Computed values

[r2SCAN] ordered Ta1.5Nb1.5Sn (space group R32, #155): formation energy = -0.15 eV per atom
[r2SCAN] AgAlGe2O6 (space group C2/c, #15): electron mass (at 10° from the normal to the ab plane) = 0.37 m_e, electron mass (along b) = 0.44 m_e, electron mass (at 10° from a) = 0.45 m_e
[r2SCAN] Au2AgGa (space group P4/mmm, #123): reflectance (450 nm) = 72 %, reflectance (550 nm) = 74 %, reflectance (633 nm) = 75 %, reflectance (650 nm) = 76 %
[r2SCAN] KBiHgF6 (space group P-31c, #163): nearest neighbours (Bi–F) = 2.27 Å, nearest neighbours (Hg–F) = 2.32 Å, nearest neighbours (K–F) = 2.67 Å
[r2SCAN] Nb5Si4 (space group P63/mcm): states at the Fermi level = 0.44 per eV per atom
[r2SCAN] Sc2Rh4ZnSn (space group R-3m, #166): nearest neighbours (Sc–Rh) = 2.63 Å, nearest neighbours (Rh–Zn) = 2.70 Å, nearest neighbours (Rh–Sn) = 2.73 Å
[r2SCAN] BaSr12Ag6 (space group Im-3, #204): site moments (Ba) = -0.35 μB
[r2SCAN] NiPd6Sb2 (space group R-3m, #166): log moment slope with log volume = 11.3, hydrostatic bulk modulus = 151 GPa
[r2SCAN+rVV10] MgICl (space group C2/m, #12): hole mass (along b) = 0.29 m_e, hole mass (at 15° from [101]) = 15 m_e, hole mass (at 24° from c) = 27 m_e
[r2SCAN] Ag2Sc2GeO6 (space group C2/m): field gradient Vzz (Ag) = -19.1 ×10²¹ V/m², field gradient's asymmetry (Ag) = 0.07, field gradient Vzz (Sc) = 4.63 ×10²¹ V/m², field gradient's asymmetry (Sc) = 0.29, quadrupole coupling size (Sc) = 24.6 MHz, highest NQR line (Sc) = 5.23 MHz
[r2SCAN+rVV10] La6ScSe8 (space group Fm-3m): elastic constant (C11) = 161 GPa, elastic constant (C12) = 20.3 GPa, elastic constant (C44) = 19.7 GPa
[r2SCAN] SrCeZn4 (space group Imm2): mean Bader basin volume (Sr) = 19.4 Å³, mean Bader basin volume (Ce) = 24.1 Å³, mean Bader basin volume (Zn) = 22.8 Å³
[r2SCAN+rVV10] Cs3NaPt2(CN)8·3H2O (space group C2/c, #15): electrons per atom (filled shells, Cs 5p) = 6.0, band centre from the valence band top (filled shells, Cs 5p) = -6.81 eV, electrons per atom (filled shells, Pt 5d) = 8.6, band centre from the valence band top (filled shells, Pt 5d) = -2.96 eV, electrons per atom (filled shells, C 2p) = 2.6, band centre from the valence band top (filled shells, C 2p) = -3.96 eV
[r2SCAN] Ir4Al (space group I4/m): states at the Fermi level = 0.83 per eV per atom
[r2SCAN] Co2NbIn (space group Fm-3m): bulk modulus = 182 GPa
[r2SCAN shifted to the HSE06 gap] SrCu3O4 (space group Pm-3n, #223): refractive index at long wavelengths = 2.65, electronic permittivity = 7.03, refractive index at 589 nm = 3.03, onset of direct absorption at 1 per μm = 2.66 eV, calculated onset above band gap = 0.37 eV, onset of direct absorption at 10 per μm = 2.74 eV